| compound | system | method | remark | quadrupole coupling C_Q of ¹⁷O [MHz] |
|---|---|---|---|---|
| a-InGaZnO4 model prepared by cooling at 3 K/ps | O atom (bonded to 2 In, 1 Ga and 1 Zn at 1.85 to 2.38 Å), pristine, quenched model 8 | HSE06 on r2SCAN geometries | such values missed their lab check; a learned potential made the glass | -1.68 |